DFT results

[r2SCAN+rVV10] ZrCo4Au (#216), aluminum substitutional on cobalt (Al_Co), sublattice concentration 1/16: DOS within ~0.4 eV of E_F = 0.872 states/eV per atom, spin polarization P close to the Fermi level = -51.70 %, maximum local spin moment = 1.837 μB
[HSE06 hybrid DFT] Ta5VCr2 (#139): DOS within ~0.4 eV of E_F = 0.917 states/eV per atom, polycrystalline shear modulus in the Voigt-Reuss-Hill approximation = 29.51 GPa, VRH-averaged elastic modulus E = 84.60 GPa, maximum phonon frequency at Γ (simulation cell) = 279.9 cm^-1, mixing energy relative to V3Cr and Ta3Cr in the P4/mmm structure = 30.32 meV atom⁻¹, Poisson's ratio from the Hill-averaged bulk and shear moduli = 0.433
[r2SCAN meta-GGA] TiTaCo2Ni4 (#25): DOS within ~0.4 eV of E_F = 0.647 states/eV per atom, spin polarization P close to the Fermi level = -43.01 %, maximum local spin moment = 1.604 μB
[HSEsol] Pd3InAs (#1), silver substitutional on indium (Ag_In) (site 1 of 2), sublattice concentration 1/6: DOS within ~0.4 eV of E_F = 0.312 states/eV per atom
[rSCAN] Nb2W2SeTe7 (#156), bismuth substitutional on tellurium (Bi_Te) (site 6 of 7), sublattice concentration 1/21: DOS within ~0.4 eV of E_F = 0.490 states/eV per atom
[DFT (PBEsol)] Fe2Ni9As (#123), bismuth substitutional on arsenic (Bi_As), sublattice concentration 1/4: DOS within ~0.4 eV of E_F = 0.871 states/eV per atom, spin polarization P close to the Fermi level = -45.73 %, net magnetic moment of the simulation cell (spin only) = 40.93 μB, maximum local spin moment = 2.933 μB
[LDA+U] double perovskite Ba2DyNbO6: DOS within ~0.4 eV of E_F = 0.468 states/eV per atom, spin polarization P close to the Fermi level = -87.65 %, maximum local spin moment = 4.968 μB
[r2SCAN meta-GGA] Sr2Zn4AlSn3 (#21): DOS within ~0.4 eV of E_F = 0.223 states/eV per atom